{"compound": "elementary step SiBrCH3* + * → SiCH3* + Br* on W(110)", "method": "r2SCAN+rVV10//rev-vdW-DF2", "remark": "not checked against measurements", "ΔEr (each adsorbed species calculated separately) [eV]": -4.75}
{"compound": "clean GaAs(110) surface", "system": "etch step ClF3(g) → ClF (on 1 As) + 2 F (each on 1 Ga) (ClF3 breaking its Cl-F bond), cell area 1.35 nm²", "method": "HSE06-D3(BJ)//r2SCAN+rVV10", "remark": "not checked against measurements; a lower product lies off this path", "reaction energy ΔEr (product relative to isolated reactants) [eV]": -3.93}
{"compound": "the reaction AlH2(N(CH3)2)* → AlH2* + N(CH3)2* on Al/Cu-terminated θ-CuAl2(101)", "method": "RPBE//rev-vdW-DF2", "remark": "this method puts whole depositions too far uphill", "ΔEr (each adsorbed species calculated separately) [eV]": 0.29}
{"compound": "non-crystalline InGaZnO4", "system": "reaction Zn-O + HBr → Zn-Br + H-O of one molecule with one Zn-O bond, mean of representative bonds, n = 3", "method": "r2SCAN on r2SCAN+rVV10 geometries", "remark": "the same calculation in r2SCAN+rVV10 missed its lab check on reaction energies; a learned potential made the glass; the search is unsure in glasses with a metal; at some sites the attacked bond doesn't fully break; at some sites it includes a lasting rearrangement of the glass", "ΔE_rxn (vs. free molecule + empty glass, negative = favourable) [eV]": 1.47}
{"compound": "amorphous Zn2SiO4", "system": "reaction Si-O + HCl → Si-Cl + H-O of one molecule with one Si-O bond, lowest found in a search over such bonds", "method": "r2SCAN+rVV10", "remark": "this method missed its lab check on reaction energies; a learned potential made the glass; the search is unsure in glasses with a metal", "ΔE_rxn (vs. free molecule + empty glass, negative = favourable) [eV]": -0.48}
{"compound": "the reaction Al(N(CH3)2)* → Al* + N(CH3)2* on Al/Ru-terminated RuAl(110)", "method": "RPBE//rev-vdW-DF2", "remark": "this method puts whole depositions too far uphill", "ΔEr (each adsorbed species calculated separately) [eV]": 1.04}
{"compound": "reaction HCOOH* → CHOH* + O* on Ru(10-15) precovered with 0.6 p-cymene per nm²", "system": "1.69 nm² cell, cymene: p-cymene", "method": "RPBE//rev-vdW-DF2", "remark": "not checked against measurements; an adsorbed state may be short-lived; the search may have missed a lower arrangement of the layer", "ΔEr (each adsorbed species calculated separately) [eV]": -0.82}
{"compound": "the reaction CH3OH* → CH2OH* + H* on Al-terminated Ni2Al3(10-11)", "method": "r2SCAN+rVV10//rev-vdW-DF2", "remark": "not checked against measurements", "ΔEr (each adsorbed species calculated separately) [eV]": -0.58}
{"compound": "elementary step SiHI3* + * → SiHI2* + I* on Mo5Si3(110) with Si termination", "method": "RPBE//rev-vdW-DF2", "remark": "not checked against measurements", "ΔEr (each adsorbed species calculated separately) [eV]": -2.07}
{"compound": "elementary step CH3CH2C* + * → CH3CHC* + H* on Rh(100)", "method": "r2SCAN+rVV10//rev-vdW-DF2", "remark": "not checked against measurements", "ΔEr (each adsorbed species calculated separately) [eV]": -0.04}
{"compound": "Co(0001) clean surface", "system": "reaction GeH4 → GeH3* + H* (dissociative adsorption), 0.84 nm² supercell", "method": "rev-vdW-DF2//r2SCAN+rVV10", "remark": "not checked against measurements", "ΔE_rxn from the separated reactants to the product [eV]": -1.82}
{"compound": "elementary step AlF3* + * → AlF2* + F* on NiAl(100) with Al termination", "method": "optB88-vdW//rev-vdW-DF2", "remark": "this method puts whole depositions too far uphill", "ΔEr (each adsorbed species calculated separately) [eV]": 0.13}
{"compound": "the reaction Al(CH3CH(CH2)CH3)(Me-amd)* → Al(Me-amd)* + CH3CH(CH2)CH3* on Al/Cu-terminated η2-CuAl(001) (axes b < c < a)", "system": "Me-amd: N,N'-dimethylacetamidinate", "method": "r2SCAN+rVV10//rev-vdW-DF2", "remark": "this method puts whole depositions too far uphill", "ΔEr (each adsorbed species calculated separately) [eV]": 0.82}
{"compound": "CH3C(CH2)NCCH3* → CH3CNC(CH2)CH2* + H* on Co/Si-terminated CoSi2(110)", "method": "rev-vdW-DF2", "remark": "not checked against measurements; the surface itself rearranges", "ΔEr (each adsorbed species calculated separately) [eV]": 0.10}
{"compound": "otherwise clean Si(001)-2×1 with one Ge atom substituted at the nearest equivalent top-layer site that is not bonded to the site", "system": "reaction SiH2Cl* → SiHCl* + H* (decomposition of an adsorbed fragment; the group's H moves to a surface Si atom that is three or more bonds from its site, and its Si atom bonds to a surface Ge atom that is two bonds from its site) at the two atoms of one dimer (Si-SiH2Cl and Si-Cl), 2.36 nm² supercell", "method": "r2SCAN+rVV10", "remark": "not checked against measurements; a bare dimer is flat rather than buckled in some state; the reference surface relaxed to a lower form", "ΔE_rxn [eV]": -0.37}
{"compound": "non-crystalline GeSe2", "system": "reaction Ge-Se + HCl → Ge-Cl + H-Se of one molecule with one Ge-Se bond, local geometry of one site selected for a low transition state: Ge–Se 2.44 Å, Ge–Se–Ge 94°, 2 Se nearest neighbours at the attacked Ge, 2 Ge at the leaving Se", "method": "r2SCAN+rVV10", "remark": "this method missed its lab check on reaction energies; a learned potential made the glass; the attacked bond doesn't fully break", "ΔE_rxn (vs. free molecule + empty glass, negative = favourable) [eV]": -0.10}
{"compound": "elementary step CHCHCHCHCHO* + * → CHCHCHCHCO* + H* on Pt(111)", "method": "r2SCAN+rVV10//rev-vdW-DF2", "remark": "not checked against measurements", "ΔEr (each adsorbed species calculated separately) [eV]": -0.64}
{"compound": "SiO2(101) (α-cristobalite, 4.9 single silanols/nm²)", "system": "reaction Zr-O-H* + InMe3 → Zr-O-InMe2* + CH4 (next cycle's ligand exchange; following O-H* + ZrCl4 → O-ZrCl3* + HCl and then O-ZrCl3* + H2O → O-ZrCl2(OH)* + HCl and then O-ZrCl2(OH)* + H2O → O-ZrCl(OH)2* + HCl and then O-ZrCl(OH)2* + H2O → O-Zr(OH)3* + HCl; the grafted Zr is bonded to one O and one OH of the surface), cell area 1.63 nm²", "method": "HSE06-D3(BJ)//r2SCAN+rVV10", "remark": "not checked against measurements; other bonds change too", "final-state energy with the by-product desorbed, referenced to the isolated reactants [eV]": -1.71, "net energy change for adsorption plus surface reaction, starting from separated reactants and excluding product desorption [eV]": -1.84, "energy required to desorb the gaseous product [eV]": 0.12}
{"compound": "mono-H-terminated Si(111), one H per top-layer Si", "system": "etch step (*Si)2Si(OH)2 + OH(g) → (*Si)Si(OH)3 + *Si• (OH• breaking the Si-Si back bond; once the site has reacted with 1 H2O), 1.15 nm² supercell", "method": "rev-vdW-DF2//r2SCAN+rVV10", "remark": "not checked against measurements; its electronic state is in doubt; the path was followed in a higher electronic state", "ΔE from the separated reactants to the product [eV]": -2.92}
{"compound": "non-crystalline LaAlO3", "system": "reaction La-O + HBr → La-Br + H-O of one molecule with one La-O bond, one 2.32 Å La–O bond selected for low product energy, attacked La with 6 O neighbours, leaving O with 4 La neighbours at 108°, 112° and 126° to the bond", "method": "PBE0-D3(BJ) on r2SCAN+rVV10 geometries", "remark": "the same calculation in r2SCAN+rVV10 missed its lab check on reaction energies; a learned potential made the glass; other bonds change too; the search is unsure in glasses with a metal; the molecule falls apart with no barrier; the attacked bond doesn't fully break", "ΔE_rxn (vs. free molecule + empty glass, negative = favourable) [eV]": -1.62}
{"compound": "the reaction cyclo[CCCCHCH]* → CCHCHCC* on Si/Ti-terminated Ti5Si3(0001)", "method": "optB88-vdW//rev-vdW-DF2", "remark": "not checked against measurements; the program warned about an electronic state", "ΔEr (each adsorbed species calculated separately) [eV]": 0.86}
{"compound": "otherwise clean Ge(001)-2×1", "system": "reaction SiCl3* → SiCl2* + Cl* (decomposition of an adsorbed fragment; the group's Cl moves to a surface Ge atom that is bonded to its site, and its Si atom bonds to a surface Ge atom that is bonded to its site) at neighbouring atoms of two dimers in one row (Ge-SiCl3 and Ge-Cl), 2.56 nm² cell", "method": "HSE06-D3(BJ)//r2SCAN+rVV10", "remark": "not checked against measurements; a state with two lone dangling bonds may have a lower, spin-polarized form", "ΔE_rxn [eV]": 0.42}
{"compound": "reaction CuO(iPr-amd)* → CuO* + iPr-amd* on Cu(111)", "system": "iPr-amd: N,N'-diisopropylacetamidinate", "method": "optB88-vdW//rev-vdW-DF2", "remark": "this method puts whole depositions too far uphill", "ΔEr (each adsorbed species calculated separately) [eV]": 0.80}
{"compound": "elementary step BHF* + * → BH* + F* on Ir(100)", "method": "RPBE//rev-vdW-DF2", "remark": "not checked against measurements", "ΔEr (each adsorbed species calculated separately) [eV]": 0.03}